Computed values

Compound; Symmetry; Case; Theory; Remark; Result
gas-phase dissociative attachment (e + W(CO)₄(N₂) → CO + W(CO)₃(N₂)⁻); -; -; B2GP-PLYP-D3(BJ)//ωB97X-D3(BJ); not checked against measurements; thermodynamic threshold energy at 0 K 0.26 eV
MgO; Fm-3m; interstitial As, in the growth that favours it most, with chemical potentials relative to the elements of 0 eV for As; r2SCAN with HSE06 band edges; "a lower state may be missing; an unsure finite-size correction; not checked against measurements"; "defect formation energy at the valence band maximum (q = +4) 1.48 eV; defect formation energy at the valence band maximum (q = +3) 1.42 eV; defect formation energy with EF halfway between the VBM and CBM 11.22 eV"
NH₃ adsorbed on the (111) face of rhodium with an existing adlayer of 1.3 acac/nm²; -; 1.57 nm² cell, acac: acetylacetonate; optB88-vdW//rev-vdW-DF2; "the same calculation in rev-vdW-DF2 missed its lab check on clean surfaces; the clean surface's cell may differ in width"; shift in adsorption energy vs. the clean surface (positive if weaker) -0.17 eV
H-covered Si(100)-p(2×1) with all dimers doubly occupied (one H per dimer Si); -; "C atom (in C6H18N3Sn; bonded to 3 H and N; one of 6 alike) of the adsorbed product of the step Si-H* + Sn(NMe2)4 → Si-Sn(NMe2)3* + HNMe2, coverage 0.85 per nm²"; r2SCAN ΔSCF on r2SCAN+rVV10 geometries; "not checked against measurements; the product may have lower forms"; "C 1s BE shift vs. C bonded to 3 H and N in Sn(NMe2)4(g) -1.11 eV; initial-state contribution to ΔEB(C 1s), referenced to the C site with one N and 3 H neighbors in Sn[N(CH3)2]4(g) 0.03 eV; final-state (screening) part of the C 1s shift (relative to C bonded to 3 H and N in gaseous Sn(NMe2)4) -1.14 eV"
GaN(10-10), with one NH2 on each top Ga and one H on each top N; -; "C atom (in C6H6N; bonded to H and 2 C; one of 5 alike) of the adsorbed product of the step NH2* + aniline → NHPh* + NH3, coverage 1.01 per nm²"; r2SCAN+rVV10; the product may have lower forms; "length of the C–H bond 1.09 angstrom; d_min(C–C) 1.39 angstrom; upper end of the C–C bond-length range 1.41 angstrom; height along the surface normal, measured from the adsorbate-free slab's topmost heavy atom 2.4 angstrom"
gaseous SiF3(iPr-amd); -; iPr-amd: N,N'-diisopropylacetamidinato; PBE0-D3(BJ); -; "shortest Si-F distance, centre to ligand 1.600 angstrom; d_max(Si-F), center to ligand 1.622 angstrom; shortest Si-N distance, centre to ligand 1.797 angstrom; d_max(Si-N), center to ligand 1.971 angstrom; intrinsic atomic orbital partial charge on the central silicon 1.89 e; Q_Bader of the central Si 3.29 e"
cubic In₂O₃; -; vacancy on the indium sublattice, charge -2, spin 1/2, on the In site with 6 O at a mean 2.19 Å, about C1 symmetry, nucleus: In with 6 O at 2.07 to 2.28 Å, 2.28 Å from the atom with the most spin; PBEsol on HSE06 geometries; "this charge is never the stable one; the isotropic part lacks core polarization"; "¹¹⁵In isotropic hyperfine constant -110 MHz; axial component of the ¹¹⁵In hyperfine tensor, (A∥ − a_iso)/2 -1.08 MHz"
the reaction CHCHCHCHCHO* + O* → CHCHCHCCHO* + OH* on Ir(111); -; -; r2SCAN+rVV10//rev-vdW-DF2; not checked against measurements; reaction energy at infinite separation of the adsorbed species 0.04 eV
amorphous Ga-Zn-O with Ga:Zn = 1:1; -; "O atom (bonded to 3 Ga; 3.28 Å from the defect) at an O vacancy (charge +2; the missing O was bonded to 1 Ga and 2 Zn; nearest metals Ga at 1.8 Å, Zn at 2.1 Å, Zn at 2.2 Å, Ga at 3.2 Å and Zn at 3.5 Å)"; HSE06 on r2SCAN geometries; "such values missed their lab check; a learned potential made the glass"; ¹⁷O quadrupole coupling constant (C_Q) 4.42 MHz
first transition state in the aqueous cleavage of the Si-N bond of SiF3-NHSiH3 (a cluster model of silicon nitride) by two HF; -; "3 further explicit waters, etchant at 1 mol/L, its parts already together, associative path; at this point: Si-F forms and H transfer"; ωB97M-V/SMD//B3LYP-D4; -; "Si-N Wiberg bond order (bond to the leaving group) 0.85; charge of the central Si in Knizia's intrinsic atomic orbital scheme 2.05 e; q_IAO(leaving N) -1.21 e; Wiberg index of the developing Si···F bond 0.09"
gaseous SnHI2; -; name: hydridodiiodotin; binary-encounter-Bethe (BEB) theory on Hartree-Fock orbitals with an ωB97M-V threshold; not checked against measurements; "peak electron-impact total ionization cross section (TICS) 15.0 Å²; peak position of the electron-impact ionization cross section 52 eV"
gas-phase reaction NbCl5 → NbCl4 + Cl; -; -; r2SCAN+rVV10//PBE0-D3(BJ); not checked against measurements; reaction enthalpy ΔrH at T = 298 K 308.2 kJ mol⁻¹
scission of surface-bound CH₃C(CH)CH into surface-bound CH₃CCH and CH on Mo(321); -; -; harmonic transition-state theory on rev-vdW-DF2; this method missed its lab check on barriers; "log10 of the forward rate constant in s⁻¹ at 200 °C 5.3; log10 of the forward rate constant in s⁻¹ at 300 °C 6.7; log10 of the forward rate constant in s⁻¹ at 400 °C 7.6; common logarithm of the rate constant of the back reaction in s⁻¹ per site, at 300 °C and unit coverages 1.2"
gas-phase reaction SiMe3(OMe) + HF → SiMe2F(OMe) + CH4; -; -; transition-state theory on r2SCAN-D4//PBE0-D3(BJ); "not checked against measurements; the barrier from the reactants' complex may be much higher"; "log10 of the pseudo-first-order rate constant in s⁻¹ at 100 Pa of co-reactant and 200 °C -9.9; log10 of the pseudo-first-order rate constant in s⁻¹ at 100 Pa of co-reactant and 300 °C -7.8; log10 of the pseudo-first-order rate constant in s⁻¹ at 100 Pa of co-reactant and 400 °C -6.2"
clean (001) surface of C54-type TiSi₂; -; "reaction [C2H3O2]* + Hf(NMe2)4 → NMe2* + [C2H3O2]Hf(NMe2)3* (Hf(NMe2)4 = tetrakis(dimethylamido)hafnium) at a full inhibitor layer of acetic acid (bound by AcOH → C2H3O2* + H*; 3.2 per nm²), 1.57 nm² cell, gas at 10 Pa"; transition-state theory on optB88-vdW//r2SCAN+rVV10; "not checked against measurements; from a constrained structure, not a true saddle; the slab has a lower form; with estimated vibrations"; "kB T² d ln k/dT for the reaction from the adsorbed state at 250 °C 0.62 eV; log10 of the forward rate constant from the adsorbed state (s⁻¹) at 250 °C 2.1; base-10 logarithm of the reverse rate coefficient in s⁻¹ at 250 °C 12.6; log10(forward TOF / s⁻¹) at 250 °C, without the back reaction -3.1"
free-standing (-101) slab of monoclinic (P21/c) Hf₀.₅Zr₀.₅O₂ with 8 cation layers; -; Hf and Zr in alternate planes, with 1 H2O taken up on each face per 35 Å² cell; r2SCAN+rVV10; not checked against measurements; "mean effective coordination number CN_eff for cation plane 1 from the top surface and its counterpart from the bottom surface 5.8; mean effective coordination number CN_eff for cation plane 2 from the top surface and its counterpart from the bottom surface 6.7; mean effective coordination number CN_eff for cation plane 3 from the top surface and its counterpart from the bottom surface 6.7; mean effective coordination number CN_eff for cation plane 4 from the top surface and its counterpart from the bottom surface 6.7"